Computed values

* alpha-aluminium oxide (space group R-3c), substitutional Si impurity at the Al site next to a substitutional Cl impurity at the O site, charge +1, spin 1/2, about C1 symmetry, nucleus: Cl with 3 Al at 2.12 to 2.23 Å and 1 Si at 2.38 Å, part of the defect, 2.38 Å from the atom with the most spin: r2SCAN on HSE06 geometries (remark: this charge is never the stable one; the sign means little, as η is near 1) ³⁵Cl quadrupole coupling constant 13.6 MHz